{"formula": "gas-phase reaction MoO2Cl2 → MoOCl2 + O", "xc": "a collision-limit estimate on ωB97M-V//PBE0-D3(BJ) with Lindemann falloff", "remark": "not checked against measurements; unsure, as CCSD(T) disagrees", "upper-limit log10 k (k in s⁻¹) at 300 °C with 100 Pa of N2 as bath gas": -33.8}
{"formula": "gas-phase reaction WOBr4 → WBr4 + O", "xc": "a collision-limit estimate on CCSD(T)//PBE0-D3(BJ) with Lindemann falloff", "remark": "not checked against measurements", "upper-limit log10 k (k in s⁻¹) at 300 °C with 100 Pa of N2 as bath gas": -34.9}